Formula & Space group & System & Theory & Remark & Energy of substitution [eV] \\
\hline
Mg$_{3}$PAs & Pm & Al substituting for Mg (site 2 of 3), site fraction 1/18 & DFT (PBEsol) & - & 0.93 \\
ordered TiS$_{0.25}$Se$_{1.75}$ & Pm & P substituting for Se (site 7 of 7), site fraction 1/28 & PET-OMat-S (machine-learned potential) & doubtful: it includes the strain energy of another functional's geometry & 0.74 \\
Mg$_{2}$SnS$_{4}$ & Pnma & Au substituting for Mg (site 1 of 2), site fraction 1/8 & MACE-MPA-0 (machine-learned potential) & - & 3.69 \\
alpha-titanium & - & substitutional Zr atom, site fraction 1/36 & PBE+rVV10L & doubtful: it includes the strain energy of another functional's geometry & 0.22 \\
ordered BeTe$_{0.75}$Se$_{0.25}$ & P$\bar{4}$3m & As substituting for Te, site fraction 1/12 & DFT (r2SCAN) & doubtful & 1.22 \\
Hf$_{5}$C$_{2}$N$_{3}$ & C2/m & B substituting for C, site fraction 1/6 & DFT (r2SCAN) & - & 1.14 \\
Cu$_{10}$Hg$_{2}$Sb$_{4}$S$_{13}$ & I$\bar{4}$2m & Zn substituting for Cu (site 1 of 3), site fraction 1/10 & DFT (PBEsol) & - & -0.55 \\
ordered Ge$_{1.5}$Si$_{1.5}$C & P3m1 & Al substituting for Si (site 2 of 3), site fraction 1/12 & DFT-LDA & doubtful: it includes the strain energy of another functional's geometry & -1.47 \\
WHf$_{3}$Se$_{8}$ & Pmm2 & S substituting for Se (site 2 of 4), site fraction 1/16 & PET-MAD-S 1.6 (machine-learned potential) & doubtful: it includes the strain energy of another functional's geometry & -0.43 \\
Y2PtZn & P4/mmm & In substituting for Zn, 1 in 8 & DFT (r2SCAN) & - & -0.34 \\
NaCl-type tin antimonide & - & As substituting for Sn, site fraction 1/16 & DFT (r2SCAN) & - & 0.27 \\
hcp Ru & P63/mmc & Co substituting for Ru, 1 in 36 & DFT (PBE) & - & 0.36 \\